First-principles data

aminated monoclinic HfO2(001) surface with 3.8 NH2 and 3.8 OH groups per nm² (all in bridging sites), HfCl4 adsorbed on a full inhibitor layer of aniline (bound by aniline + NH2* → C6H6N* + NH3; 3.8 per nm²), 1.06 nm² cell | transition-state theory on optB88-vdW//r2SCAN+rVV10 (remark: not checked against measurements; the slab has a lower form; with estimated vibrations) | Arrhenius E_a for molecular desorption at 250 °C: 0.70 eV | log10 k_des (k_des in s⁻¹) for desorption of the intact molecule at 150 °C: 9.4 | log10 k_des (k_des in s⁻¹) for desorption of the intact molecule at 250 °C: 11.0 | log10 k_des (k_des in s⁻¹) for desorption of the intact molecule at 350 °C: 12.1